Computed values

| Crystal | Space group | Theory | Result |
|---|---|---|---|
| La<sub>6</sub>CoNiIn<sub>2</sub> | No. 2 | DFT-r2SCAN | formation energy per atom -0.32 eV per atom |
| TlNpH2Cl8 | P-1 | DFT-HSE06 | calculated band gap 2.61 eV |
| TlCaYCl<sub>6</sub> | No. 163 | r2SCAN shifted to the HSE06 gap with spin–orbit coupling | energy at which direct absorption first reaches 1 per micrometre 5.19 eV; calculated excess of the optical onset over the energy gap 0.09 eV; energy at which direct absorption first reaches 10 per micrometre 5.45 eV; 589 nm absorption coefficient due to k-conserving transitions 0.00 per μm; theoretical maximum power conversion efficiency of a 0.5 μm thick solar cell from direct absorption 0.0 % |
| BaZnF6 | R-3m | DFT-r2SCAN | maximum integrated spin magnetization within an atomic sphere 0.44 μ_B |
| MnPt<sub>3</sub>Cu | No. 63 | DFT-r2SCAN | V<sub>zz</sub>(Mn) -1.64 ×10²¹ V/m²; asymmetry parameter of the electric field gradient at Mn 0.19; magnitude of e²qQ/h at the Mn site 13.1 MHz; maximum manganese nuclear quadrupole resonance (NQR) frequency 3.90 MHz; V<sub>zz</sub>(Cu) -1.93 ×10²¹ V/m²; asymmetry parameter of the electric field gradient at Cu 0.07 |
| TiVCr | I4mm | DFT-r2SCAN | Re(ε) at 633 nm 5.9; imaginary part of the relative permittivity at 633 nm 24 |
| Rb<sub>3</sub>Na<sub>4</sub>Au<sub>4</sub> | No. 71 | DFT-r2SCAN | volume-normalized absorption cross section of a small nanosphere in water (400–700 nm) 36 μm²/μm³; volume-normalized absorption cross section of a small nanosphere in water (700–1350 nm) 17 μm²/μm³ |
| Ru₄HoB₄ | I4₁/acd, No. 142 | DFT-r2SCAN | resistivity–mean free path product along the worst axis 24.8 ×10⁻¹⁶ Ω m² |
| Sr<sub>2</sub>RhNbO<sub>6</sub> | No. 225 | DFT-r2SCAN | B/G 2.00; P-wave velocity V<sub>P</sub> 7.09 km/s; transverse speed of sound 3.88 km/s; average sound velocity 4.33 km/s; Debye temperature θ<sub>D</sub> 555 K; amorphous limit of the lattice thermal conductivity 1.5 W/(m K) |
| yttrium chromate(VI) | No. 32 | DFT-r2SCAN | number of electrons in occupied 4d states per Y atom 1.0; yttrium 4d band centre (filled states only, valence band top at zero) -3.13 eV; number of electrons in occupied 3d states per Cr atom 3.9; chromium 3d band centre (filled states only, valence band top at zero) -3.86 eV; number of electrons in occupied 2p states per O atom 4.7; oxygen 2p band centre (filled states only, valence band top at zero) -2.26 eV |
| AgPuS2 | P21/m | DFT-r2SCAN | hull distance 34 meV atom⁻¹; cohesive energy of the solid 4.37 eV per atom; ρ<sub>calc</sub> 6.97 g/cc; formation energy per atom including spin-orbit coupling -1.343 eV per atom |
| HfTa<sub>5</sub>B<sub>4</sub> | No. 83 | DFT-r2SCAN | density of states at the Fermi level with spin-orbit coupling 0.34 per eV per atom; atomisation energy per atom including spin-orbit effects 7.50 eV per atom |
| Gd<sub>2</sub>CBr | No. 194 | DFT-r2SCAN | Drude plasma frequency 2.24 eV; r.m.s. Fermi speed 4.04 ×10⁵ m/s; λ × ρ<sub>0</sub> 42.7 ×10⁻¹⁶ Ω m²; smallest intraband plasma frequency 1.03 eV; ħω_p (max) 2.65 eV; electrical resistivity times electron mean free path (ρ·λ) for transport along the best axis 31.5 ×10⁻¹⁶ Ω m² |
| ZnRuO<sub>4</sub> | No. 13 | DFT-r2SCAN | bulk modulus B<sub>0</sub> 162 GPa |
| KCuPO<sub>4</sub>·H<sub>2</sub>O | No. 14 | DFT-r2SCAN | elastic constant C<sub>44</sub> 25.8 GPa; elastic constant C<sub>55</sub> 14.5 GPa; elastic constant C<sub>66</sub> 16.2 GPa; elastic constant C<sub>15</sub> 10.5 GPa; elastic constant C<sub>25</sub> 7.2 GPa; elastic constant C<sub>35</sub> 7.9 GPa |
| CuAmOTe | No. 129 | DFT-r2SCAN | magnitude of m<sub>s</sub>(Am) with SOC 5.35 μ_B; total spin magnetization with SOC 5.93 μB per formula unit |
| TaWCrMn | No. 216 | DFT-r2SCAN | orbital-resolved DOS at E<sub>F</sub> for Ta 5d (eV⁻¹ per Ta atom) 0.16; orbital-resolved DOS at E<sub>F</sub> for W 5d (eV⁻¹ per W atom) 0.12; orbital-resolved DOS at E<sub>F</sub> for Cr 3d (eV⁻¹ per Cr atom) 0.40; orbital-resolved DOS at E<sub>F</sub> for Mn 3d (eV⁻¹ per Mn atom) 0.23 |
| NaPuH₂F₆ | P2₁/c, No. 14 | DFT-HSE06 | calculated minimum direct band gap 3.83 eV |
| Sr<sub>2</sub>CuZrSe<sub>5</sub> | No. 36 | r2SCAN+rVV10 | mean net atomic charge of Sr from Bader analysis 1.51 e; mean net atomic charge of Cu from Bader analysis 0.40 e; mean net atomic charge of Zr from Bader analysis 2.04 e; mean net atomic charge of Se from Bader analysis -1.09 e |
| Nb<sub>4</sub>NiC<sub>2</sub> | No. 63 | DFT-r2SCAN | mean net atomic charge of Nb from Bader analysis 1.30 e; mean net atomic charge of Ni from Bader analysis -1.37 e; mean net atomic charge of C from Bader analysis -1.92 e |
| Cs<sub>2</sub>KVOF<sub>5</sub> | No. 107 | r2SCAN+U | electron density-of-states effective mass 7.0 m_0; N<sub>C</sub> (300 K) 4.6e+20 cm^-3; splitting between the lowest CB and the next like-spin CB 0.00 eV; spin splitting between the conduction band edges 0.78 eV; effective mass of holes 47 m_0; m<sub>h</sub>* (DOS) 19 m_0 |
| Sc<sub>2</sub>TiAlN | No. 123 | DFT-r2SCAN | imaginary dielectric function ε<sub>2</sub> (interband only) at 0.5 eV 15; imaginary dielectric function ε<sub>2</sub> (interband only) at 0.75 eV 15; imaginary dielectric function ε<sub>2</sub> (interband only) at 1 eV 13; imaginary dielectric function ε<sub>2</sub> (interband only) at 1.25 eV 13; imaginary dielectric function ε<sub>2</sub> (interband only) at 1.5 eV 15; imaginary dielectric function ε<sub>2</sub> (interband only) at 2 eV 21 |
| ZrTi<sub>2</sub>Ru | No. 123 | DFT-r2SCAN | mean net atomic charge of Zr from Bader analysis 0.01 e; mean net atomic charge of Ti from Bader analysis 0.88 e; mean net atomic charge of Ru from Bader analysis -1.78 e |
| La<sub>2</sub>NiRh<sub>3</sub>Ga<sub>4</sub> | No. 115 | DFT-r2SCAN | atomic volume 18.5 Å³/atom |
| Rb<sub>2</sub>IBr<sub>3</sub> | No. 137 | r2SCAN+rVV10 | electron density-of-states effective mass 5.0 m_0; N<sub>C</sub> (300 K) 2.8e+20 cm^-3; energy offset of the second conduction band from the first 0.00 eV; effective mass of holes 0.39 m_0; m<sub>h</sub>* (DOS) 7.5 m_0; 300 K effective density of valence-band states N<sub>V</sub> 5.1e+20 cm^-3 |
| W<sub>2</sub>Mn<sub>3</sub>Fe | No. 166 | DFT-r2SCAN | magnitude of m<sub>s</sub>(Mn) with SOC 2.24 μ_B; magnitude of m<sub>s</sub>(Fe) with SOC 2.03 μ_B |
| Sc<sub>3</sub>Pt<sub>4</sub>In | No. 51 | DFT-r2SCAN | Fermi-level density of states 0.45 per eV per atom |
| La<sub>2</sub>PtZn<sub>3</sub>Ga<sub>4</sub> | No. 115 | DFT-r2SCAN | volume-normalized absorption cross section of a small nanosphere in water (400–700 nm) 17 μm²/μm³; volume-normalized absorption cross section of a small nanosphere in water (700–1350 nm) 5.6 μm²/μm³ |
| Y<sub>4</sub>Se<sub>3</sub> | No. 166 | r2SCAN+rVV10 | number of electrons in occupied 4d states per Y atom 2.2; number of electrons in occupied 4p states per Se atom 4.6; occupied Se 4p band center relative to the Fermi level -5.24 eV |
| BaPdSnSi<sub>2</sub> | No. 107 | DFT-r2SCAN | modulus of rigidity (G) 39.0 GPa; Young's modulus (Y) 99.4 GPa; Poisson's coefficient ν 0.28; ρ<sub>calc</sub> 6.17 g/cc; hydrostatic bulk modulus 73.8 GPa; A<sub>U</sub> 0.12 |
| YScPtAg | P4mm | DFT-r2SCAN | minimum Sc–Pt interatomic distance 2.83 Å; minimum Sc–Ag interatomic distance 2.95 Å; minimum Y–Pt interatomic distance 3.03 Å |
| ThSe<sub>2</sub>Cl<sub>2</sub> | No. 12 | r2SCAN+rVV10 | elastic constant C<sub>46</sub> -0.6 GPa |